Simulation summary

At the hybrid DFT (HSE06) level, a neutral B interstitial defect (Bᵢ) in barium silver nitride (Ba₆AgN) [R3̄, no. 148] (calculated in a cell of 32 atoms) shows a N(E) within ~0.4 eV of E_F of 0.877 states/eV per atom.
According to DFT-PBEsol, Mo₅VTa₆C₂N₆ [Cm, no. 8] (close dopant pair) has a N(E) within ~0.4 eV of E_F of 0.460 states/eV per atom.
According to DFT (r2SCAN), a substitutional W impurity at the Mo site (WMo) (14-fold site) in Mo₅Cr₄ intermetallic [I4/mmm, no. 139] (dopant: W, 6.67%) has a N(E) within ~0.4 eV of E_F of 0.684 states/eV per atom.
At the DFT-PBEsol level, Zr substituting for Hf in Hf2Pt9Zn [P4/mmm] (1 in 8) shows a N(E) within ~0.4 eV of E_F of 0.503 states/eV per atom.
According to r²SCAN+SOC, Rh₆MgSiAs₃ [P6̄m2, no. 187] has a N(E) within ~0.4 eV of E_F of 0.432 states/eV per atom.
According to r²SCAN+D3(BJ), a substitutional Hf impurity at the Y site (HfY) in yttrium scandium oxide (Y₂Sc₆O) [Fm3̄m, no. 225] (1/8 substitution) has a N(E) within ~0.4 eV of E_F of 1.386 states/eV per atom.
According to hybrid DFT (HSE06), a substitutional P impurity at the C site (PC) (6-fold site) in Al₈C₃N₄ [R3̄m, no. 166] (1/9 substitution) has a N(E) within ~0.4 eV of E_F of 0.100 states/eV per atom.
According to DFT (r2SCAN), Sr2Hg3Al [P-6m2] has a N(E) within ~0.4 eV of E_F of 0.506 states/eV per atom.
According to TM, Ge substituting for Al (6-fold site) in Ti6Al7 [R-3m] (1 in 28) has a N(E) within ~0.4 eV of E_F of 0.634 states/eV per atom.
According to DFT-PBEsol, a substitutional Bi impurity at the S site (BiS) in a sheet of tantalum sulfide (TaS₂) (1/24 substitution) has a N(E) within ~0.4 eV of E_F of 0.420 states/eV per atom.
According to TM, lanthanum gallium oxide (La₃GaO) [Pm3̄m, no. 221] has a N(E) within ~0.4 eV of E_F of 0.671 states/eV per atom.
According to DFT-PBEsol, Nb₃MoCu₂Al₆ intermetallic [P3m1, no. 156] has a N(E) within ~0.4 eV of E_F of 0.348 states/eV per atom and an enthalpy of mixing ΔH_mix from the P63/mmc end members Nb₂CuAl₃ and Mo₂CuAl₃ of -10.40 meV atom⁻¹.
According to HISS, PdGeSe4 [P-1] has a N(E) within ~0.4 eV of E_F of 0.118 states/eV per atom.
According to DFT (r2SCAN), AlCr₂Ti₂C₃ MAX phase has a N(E) within ~0.4 eV of E_F of 0.407 states/eV per atom, an electron spin polarization in an energy window around E_F of 26.86 % and a max. atomic spin moment m_s of 1.917 μB.
At the hybrid DFT (HSE06) level, a neutral H interstitial defect (Hᵢ) in Sc₂AgGa₂ intermetallic [P4/mbm, no. 127] (calculated in a cell of 30 atoms) shows a N(E) within ~0.4 eV of E_F of 0.443 states/eV per atom.
At the hybrid DFT (HSE06) level, a neutral vacancy on the Ir sublattice (VIr) in calcium iridium copper nitride (Ca₂IrCuN) [P4/mmm, no. 123] (calculated in a cell of 30 atoms) shows a N(E) within ~0.4 eV of E_F of 0.282 states/eV per atom.
According to SCAN+rVV10, MoZr₃C₂N₂ [P1, no. 1] has a N(E) within ~0.4 eV of E_F of 0.361 states/eV per atom.
At the TM level, a substitutional Sb atom (SbBi) in rhombohedral Bi (1/32 substitution) (remark: doubtful) shows a N(E) within ~0.4 eV of E_F of 0.188 states/eV per atom.
According to r²SCAN+SOC, a neutral vacancy on the Nb sublattice (VNb) (site 1 of 2) in tantalum niobium carbide (TaNb₄C₅) [R3̄m, no. 166] (calculated in a cell of 40 atoms) has a N(E) within ~0.4 eV of E_F of 0.304 states/eV per atom.
At the DFT-PBEsol level, hafnium zirconium iridium antimonide (Hf₃Zr₃IrSb₂) [P31m, no. 157] shows a N(E) within ~0.4 eV of E_F of 0.738 states/eV per atom.
According to DFT (r2SCAN), a substitutional vanadium impurity at the Al site in L21 AlRu₂Nb (1/8 substitution) has a N(E) within ~0.4 eV of E_F of 0.132 states/eV per atom, an electron spin polarization in an energy window around E_F of 37.45 %, a net spin magnetization integrated over the cell of 1.775 μB and a max. atomic spin moment m_s of 1.413 μB.
According to DFT-PBEsol, In₂SnGeGa₂Te₆ [Amm2, no. 38] has a N(E) within ~0.4 eV of E_F of 0.416 states/eV per atom, a frequency of the highest optical mode at Γ in the computed cell of 130.7 1/cm and an enthalpy of mixing ΔH_mix from the I4mm end members InGeGaTe₃ and InSnGaTe₃ of 4.177 meV atom⁻¹.
According to DFT (r2SCAN), NiIn6 [P4/mmm] has a N(E) within ~0.4 eV of E_F of 0.479 states/eV per atom.
According to DFT-PBEsol, Pd₈SnPb₃ intermetallic [Pm, no. 6] has a N(E) within ~0.4 eV of E_F of 0.410 states/eV per atom and an enthalpy of mixing ΔH_mix from the Pnma end members Pd₂Sn and Pd₂Pb of 4.810 meV atom⁻¹.
At the DFT (r2SCAN) level, calcium mercury arsenide (Ca₃Hg₂As₄) [C2/m, no. 12] shows a N(E) within ~0.4 eV of E_F of 0.096 states/eV per atom.
According to DFT-PBEsol, a neutral Ag-on-Mg antisite in Mg3Y3IrAgCu [P3] (27-atom cell) has a N(E) within ~0.4 eV of E_F of 0.739 states/eV per atom.
According to hybrid DFT (HSE06), a substitutional Hf impurity at the Y site (HfY) in Y₂Fe₃Al intermetallic [R3̄m, no. 166] (1/8 substitution) has a N(E) within ~0.4 eV of E_F of 0.555 states/eV per atom, an electron spin polarization in an energy window around E_F of -15.12 %, a net spin magnetization integrated over the cell of 24.45 μB and a max. atomic spin moment m_s of 2.850 μB.
At the hybrid DFT (HSE06) level, Ba2Ti2O5 [P4/mmm] shows a N(E) within ~0.4 eV of E_F of 0.280 states/eV per atom.
At the DFT (r2SCAN) level, a substitutional Au impurity at the Ag site (AuAg) in Nb₆PtAg intermetallic [Pm3̄, no. 200] (1/4 substitution) shows a N(E) within ~0.4 eV of E_F of 1.025 states/eV per atom.
At the optB88-vdW level, a substitutional Zn impurity at the As site (ZnAs) (9-fold site) in calcium palladium arsenide (CaPd₆As₄) [P6̄m2, no. 187] (1/12 substitution) shows a N(E) within ~0.4 eV of E_F of 0.490 states/eV per atom.
According to HSE12s, Sc₃Rh intermetallic [Pnma, no. 62] has a N(E) within ~0.4 eV of E_F of 0.716 states/eV per atom.
At the hybrid DFT (HSE06) level, a neutral vacancy on the Co sublattice (VCo) in Zr₂Co₂Au intermetallic [P4/mbm, no. 127] (calculated in a cell of 30 atoms) shows a N(E) within ~0.4 eV of E_F of 0.646 states/eV per atom.